First-principles data

ordered Rh₂Sb₀.₅As₀.₅ [R3̄m, #166] was studied in r²SCAN+rVV10, where its density of states within about 0.2 eV of the Fermi energy equals 0.371 states/eV per atom.
In experiments on CaF2 (CaF2 type, Fm-3m), the density is 3.18 g/cm³. Within r²SCAN, CaF₂ (calcium fluoride) [P4₂/mnm, #136] is found to have a mass density of 2.707 g/cm3, a mean NN distance of 2.252 Å, a cell length a of 5.176 Å, a c-axis length of 3.575 Å and a d_min(Ca–any atom) of 2.252 Å.
AlGa₂InP₄ [Pm, #6] was studied in GGA-PBEsol, where its mass density equals 3.929 g/cm3, its mean NN distance equals 2.378 Å, its cell length a equals 5.546 Å, its b-axis length equals 3.923 Å, its c-axis length equals 7.869 Å and its angle β between the conventional lattice vectors a and c equals 90.04 degrees.
MoS₂Se₂W [P3m1, #156] (+1.5% biaxial strain parallel to (0001)) was studied in GFN1-xTB (tight binding), where its electron band mass equals 0.88 m0.
IrMo [R3̄m, #166] (+4.5% (0001) biaxial strain, out-of-plane dimension fixed) was studied in PBE+SOC, where its density of states within about 0.2 eV of the Fermi energy equals 0.894 states/eV per atom and its average band velocity magnitude at EF equals 5.438 10⁵ m/s.
Within GGA-PBE, ordered AlAs₀.₂₅Sb₀.₇₅ [R3m, #160] (+3% biaxial strain parallel to (0001)) is found to have a strain energy of 17.46 meV/atom and an average of the two in-plane principal stresses (tension taken as positive) of 3.098 GPa.
Within GGA-PBE, PPbSbZn [Pmm2, #25] is found to have a density of states within about 0.2 eV of the Fermi energy of 0.164 states/eV per atom and an average band velocity magnitude at EF of 4.285 10⁵ m/s.
Within PBEsol+U, TiSiO4 [Cmmm] is found to have a lowest zone-center optical phonon frequency (negative if imaginary) of 150.8 cm^-1.
Au3CdPb [P3m1] (-1.5% uniaxial strain along [11-20]) was studied in r²SCAN, where its density of states within about 0.2 eV of the Fermi energy equals 0.276 states/eV per atom.
Within PET-OMat-S+D3(BJ) (machine-learned potential), S₄SnTi [P3m1, #156] (remark: without LO-TO splitting) is found to have a highest Γ-point phonon frequency of 375 cm^-1.
Within GGA-PBEsol, Co₂IrRh [P2/m, #10] is found to have a density of states within about 0.2 eV of the Fermi energy of 1.491 states/eV per atom, an electron spin polarization in an energy window around EF of -42.15 % and a highest spin moment of any atom of 1.832 μ_B.
Within SevenNet-l3i5 (machine-learned potential), Y2AgCuCl8 [P-4] is found to have a formation energy of -1.65 eV atom⁻¹.
Within PBE+D3(BJ), MoSeTe [P6̄m2, #187] (+1.5% biaxial strain parallel to (0001)) is found to have a hole effective mass (harmonic mean over directions) of 0.943 m0, a strain energy of 5.263 meV/atom and an average of the two in-plane principal stresses (tension taken as positive) of 2.688 GPa.
BaGeK₂O₄ [I4̄, #82] (external pressure of 12 GPa) was studied in HSE06@PBE, where its calculated direct band gap equals 5.491 eV.
Ti4CN3 [C2/m] was studied in PET-OMat-S (machine-learned potential), where its formation energy equals -1.58 eV atom⁻¹.
Within GGA-PBE, Ta2NbMoCo8 [P3m1] (+0.8% uniaxial strain along [0001]) is found to have an average volume per atom of 12.7 Å3/atom.